DFT results

| compound | symmetry | case | functional | remark | result |
|---|---|---|---|---|---|
| wurtzite ZnO | P63mc | Rh on Zn's site, charge 0, spin 3/2, about C3v symmetry, nucleus: O with 4 Zn at 1.96 to 1.98 Å, 5.01 Å from the atom with the most spin, mean of 6 alike | DFT-HSE06 | the sign means little, as η is near 1 | ¹⁷O quadrupolar coupling constant C$_Q$ 0.19 MHz; EFG asymmetry parameter η 0.93 |
| amorphous InGaZnO4 (cooled at 270 K/ps) | - | Zn atom (bonded to 4 O; 3.81 Å from the defect) at an O vacancy with one H 2.1 Å away (charge -1; as H on metal; the missing O was bonded to 1 Ga and 3 Zn; the metals nearest to the vacant site are Ga at 1.7 Å, Zn at 1.8 Å, Zn at 2.0 Å, Zn at 2.6 Å and Zn at 2.7 Å) | LAK on r2SCAN geometries | such values missed their lab check; a learned potential made the glass; it may ionize in a larger cell; metals trap two of the electrons, and in HSE06 such forms are almost never as stable as charge +1; includes a lasting rearrangement of the glass | nuclear quadrupole coupling constant C_Q of ⁶⁷Zn 31.3 MHz |
| amorphous In-Ga-Zn oxide (In:Ga:Zn = 1:2:1) | - | Zn atom (neighbours O at 1.94, 1.96 and 2.05 Å; H at 1.66 Å; nearest metal Ga at 2.91 Å; 1.66 Å from the defect) at an O vacancy holding one H (charge +1; as H on metal; the missing O was bonded to 1 In and 2 Zn; nearest metals Zn at 1.9 Å, In at 1.9 Å, Zn at 1.9 Å, Ga at 3.5 Å and Ga at 3.7 Å) | LAK ΔSCF on r2SCAN geometries | not checked against measurements; a learned potential made the glass; includes a lasting rearrangement of the glass; without the cell's charged background, about 0.2 eV higher per unit of positive charge | E$_B$(Zn 2p) − ⟨E$_B$(Zn 2p, defect-free film)⟩ 0.54 eV |
| amorphous In-Ga oxide (In:Ga = 1:5) | - | O atom (neighbours Ga at 1.88 Å (which has 5 O), Ga at 1.91 Å (5 O), Ga at 1.95 Å (5 O)), defect-free, quenched sample 2, 1 eV broadening, energy scale calibrated to ZnO's measured peak | r2SCAN with half a core hole | not checked against measurements; a learned potential made the glass | σ$_{peak}$ (O K-edge absorption, 1st of 4 peaks) 1.60 Mb; O K-edge XANES peak height (absolute cross section, 2nd of 4 peaks) 0.77 Mb; peak absorption cross section σ$_{peak}$ at the oxygen K edge (3rd peak out of 4) 0.97 Mb; σ$_{abs}$ at the 4th of 4 O K-edge maxima 0.62 Mb |
| alpha-Al2O3 | R-3c | C on O's site next to Hf on Al's site, charge 0, C1 symmetry, local vibrational mode: the only one | RPBE at r2SCAN's lattice | its lab check passed, but had no case like this | harmonic frequency 948 cm^-1 |
| bare rutile SnO2(110) | - | ligand transfer O* + COCl2 → O-COCl* + Cl*, which hands Cl to a top Sn atom (originally bonded to 5 O), 1.29 nm² cell | r2SCAN+rVV10 | sensitive to the slab's thickness | ZPVE correction to the energy barrier measured from the first point of the pathway -0.02 eV; ZPE correction to the transition-state energy (vs. separated reactants) 0.02 eV; ZPE correction to E$_{ads}$ before reaction 0.05 eV; ZPE(product) − ZPE(separated reactants) 0.07 eV |
| Mo(110) with one threefold-site O atom per two top-layer Mo atoms (2×1 periodicity) | - | surface Mo atom (bonded to 2 O and 10 Mo, and to O of the adsorbate; 1.1 Å below the adsorbate-free surface's top heavy atom) beside intact adsorbed MoOCl4, coverage 0.89 per nm² | PBEsol ΔSCF on r2SCAN+rVV10 geometries | its lab check passed, but had no case like this; partly dissociated, with a bond stretched by over 18%; at best metastable, as a reacted form is lower | Mo 3d5/2 core-level binding energy relative to E$_F$ (calibrated against one experimental peak) 228.38 eV; XPS chemical shift of Mo 3d5/2 from the substrate component 0.49 eV |
| amorphous indium-gallium oxide (3:1 In:Ga) | - | O atom (bonded to 1 In and 2 Ga; 3.30 Å from the defect) at interstitial H (charge +1; as a hydroxyl; nearest metals Ga at 2.2 Å, In at 2.6 Å, In at 2.6 Å, In at 2.7 Å and In at 2.7 Å) | LAK on r2SCAN geometries | such values missed their lab check; a learned potential made the glass | C_Q (e²qQ/h) of ¹⁷O 5.13 MHz |
| the reaction Si2H6* → 2 SiH3* on Si-terminated C54-TiSi2(111) precovered with 3.9 (Cp) per nm² | - | 1.82 nm² cell | optB88-vdW//rev-vdW-DF2 | the same calculation in rev-vdW-DF2 missed its lab check on clean surfaces' barriers; the layer has a lower arrangement that the search missed | activation energy (E$_a$) relative to the adsorbed reactant state 1.48 eV; apparent activation energy relative to the gas-phase reactant 1.02 eV |
| HCl-assisted H$_2$O$_2$ oxidation of the Si–H bond in Si(SiH$_3$)(OH)$_2$-H in water (Si cluster model) | - | 3 further explicit waters, etchant at 1 mol/L, its parts already together, multistep oxidation | ωB97M-V/SMD//B3LYP-D4 | this method missed its lab check | electronic energy of the entrance-channel complex relative to the separated-reactant asymptote -45.4 kJ mol⁻¹; ΔE$_{elec}$ of TS1 (Si–O formation, 2 H transfers) vs. separated reactants 8.6 kJ mol⁻¹; E$_{el}$(adduct intermediate) − E$_{el}$(separated reactants) -16.3 kJ mol⁻¹; electronic energy of the second transition state relative to the separated reactants (H-O forms, Si-H breaks, O-O breaks and 2 H transfers) 54.9 kJ/mol; ΔE$_{el}$(separated reactants → product complex) -509.2 kJ mol⁻¹ |
| 4H-SiC | - | Be$_{C}$ defect, 4H polytype, charge +3, spin 1/2, on the quasi-cubic site of C, about C1 symmetry, nucleus: C with 4 Si at 1.84 to 1.90 Å, 3.64 Å from the atom with the most spin | r2SCAN on HSE06 geometries | in a test radical the isotropic part was over 25% off the all-electron value | A$_{iso}$(¹³C) 17.5 MHz; b(¹³C) (where A∥ = a + 2b) 2.68 MHz |
| near-interface V_Si at SiO$_2$/relaxed Si$_{0.5}$Ge$_{0.5}$(001) | - | 1.8 Å into the Si0.5Ge0.5 from interface 2, at a site bonded to 1 Ge + 1 O + 2 Si, Fermi level at the VBM of Si0.5Ge0.5, against Si | DFT-r2SCAN | one site in one model; the defect moves or rebonds away from this site; includes a wider rearrangement of the stack; not checked against measurements | formation energy of the +1 charge state 2.91 eV |